{"formula": "bare CoSi2(111), ending in a Si-Co-Si trilayer", "case": "ordered monolayer of the phosphonic acid C6H7O3P (R-PO(OH)2 → RPO3H* + ½ H2, R = phenyl), 4.1 molecules per nm², 2 per cell", "xc": "BEEF-vdW on rev-vdW-DF2 geometries", "remark": "this kind of calculation missed its lab check; such changes were mostly too negative; a proton has passed between the heads, so the equation gives their average form; includes a rearrangement of the surface", "work-function modification Δϕ due to the coating [eV]": -2.75}
{"formula": "bare RuAl(110) surface", "case": "ordered monolayer of the thiol C11H22S (R-SH → RS* + ½ H2, R = undec-10-enyl), 3.19 molecules per nm², 2 per cell", "xc": "optB88-vdW on rev-vdW-DF2 geometries", "remark": "this kind of calculation missed its lab check; r2SCAN+rVV10's magnetism here may be an artefact; such changes were mostly too negative; noisy by about 0.05 eV", "work-function modification Δϕ due to the coating [eV]": -0.91}
{"formula": "bare Ag(111)", "case": "ordered monolayer of the phosphonic acid C7H9O3P (R-PO(OH)2 → RPO3H* + ½ H2, R = benzyl), 4.63 molecules per nm², 2 per cell", "xc": "optB88-vdW on rev-vdW-DF2 geometries", "remark": "this kind of calculation missed its lab check; such changes were mostly too negative; noisy by about 0.05 eV", "work-function modification Δϕ due to the coating [eV]": -0.03}
{"formula": "Ta(110) (clean surface)", "case": "ordered monolayer of the alkyne C10H18 (R-C≡CH → RCC* + ½ H2, R = octyl), 4.35 molecules per nm², 1 per cell", "xc": "r2SCAN+rVV10 on rev-vdW-DF2 geometries", "remark": "this kind of calculation missed its lab check; such changes were mostly too negative", "work-function modification Δϕ due to the coating [eV]": -1.12}
{"formula": "bare wurtzite ZnO(10-10)", "case": "ordered monolayer of the alcohol C10H5F17O (R-OH → RO* + H*, R = 1H,1H,2H,2H-perfluorodecyl, H* on a surface anion), 2.98 molecules per nm², 1 per cell", "xc": "optB88-vdW on rev-vdW-DF2 geometries", "remark": "this kind of calculation missed its lab check; such changes were mostly too negative; protons moved, so the layer isn't quite the equation's product", "change in work function after coating, taken as the vacuum-level step with band bending neglected [eV]": 0.11}
{"formula": "bare WC(0001), ending in W", "case": "ordered monolayer of the amine C8H19N (R-NH2 → RNH2*, R = octyl), 4.55 molecules per nm², 1 per cell", "xc": "r2SCAN+rVV10 on rev-vdW-DF2 geometries", "remark": "this kind of calculation missed its lab check; such changes were mostly too negative", "work-function modification Δϕ due to the coating [eV]": -2.95}
{"formula": "clean rutile TiO2 (110) surface", "case": "ordered monolayer of the carboxylic acid C3H6O2 (R-COOH → RCOO* + H*, R = ethyl, H* on a surface anion), 3.49 molecules per nm², 2 per cell", "xc": "rev-vdW-DF2", "remark": "this kind of calculation missed its lab check; sensitive to the slab's thickness; such changes were mostly too negative; protons moved, so the layer isn't quite the equation's product", "change in work function after coating, taken as the vacuum-level step with band bending neglected [eV]": -1.89}
{"formula": "Pt(111) (clean surface)", "case": "ordered monolayer of the phosphonic acid C4H11O3P (R-PO(OH)2 → RPO3H* + ½ H2, R = butyl), 4.28 molecules per nm², 2 per cell", "xc": "r2SCAN+rVV10 on rev-vdW-DF2 geometries", "remark": "this kind of calculation missed its lab check; such changes were mostly too negative", "work-function modification Δϕ due to the coating [eV]": -2.05}